linear response in r2SCAN predicts that Ca2ZrN2 (P-3m1) has an electron-phonon coupling λ of 0.25.
linear response in r2SCAN predicts that GaGe3Ho4 (Pmm2) has an electron-phonon coupling λ of 0.33.
linear response in r2SCAN gives Pd2Y3 (R-3) an electron-phonon coupling λ of 0.71.
linear response in r2SCAN predicts that Al8Ca3Mg (R3m) has an electron-phonon coupling λ of 0.43.
linear response in PBEsol predicts that CuRhV6 (Pm-3) has an electron-phonon coupling λ of 0.48.
linear response in r2SCAN gives CHoRu2Si (Cmcm) an electron-phonon coupling λ of 0.40.
linear response in r2SCAN gives La2Ni3Si4Zn (P-4m2) an electron-phonon coupling λ of 0.35.
linear response in r2SCAN gives C3Hf2Zr (P-3m1) an electron-phonon coupling λ of 0.18.
linear response in r2SCAN gives MgZr8 (Cmcm) (spin-orbit: if heavy) an electron-phonon coupling λ of 0.57.
linear response in PBEsol predicts that cubic Laves phase Al2La (Fd-3m) has an electron-phonon coupling λ of 0.62.
linear response in r2SCAN gives Ag2Li5Sr3 (P4/mbm) an electron-phonon coupling λ of 0.25.
linear response in r2SCAN gives Ag4BaSr2 (Immm) an electron-phonon coupling λ of 0.22.
linear response in r2SCAN gives Ru4Rh5 (R-3m) (spin-orbit: if heavy) an electron-phonon coupling λ of 0.45.
linear response in PBEsol gives ordered Zr0.25Ti0.75N (Cmmm) an electron-phonon coupling λ of 0.72.
linear response in r2SCAN gives Ag3Al5Ba (Cmcm) an electron-phonon coupling λ of 0.48.
linear response in r2SCAN predicts that Ho2Ir2Si (C2/c) has an electron-phonon coupling λ of 0.75.